When the band of the bend of OH bonded to Si (mixed with the motion of the slab's own bonds; Si-O stretch of OH bonded to Si; 2 modes per cell) at the reacting site before the step O-H* + RuCp2 → O-Ru(C5H5)* + CpH on α-cristobalite SiO<sub>2</sub>(101) surface with 4.9 single silanol groups per nm² (cell area 1.6 nm²) is calculated with r2SCAN+rVV10, the share of the assigned vibration in the band is 54 %.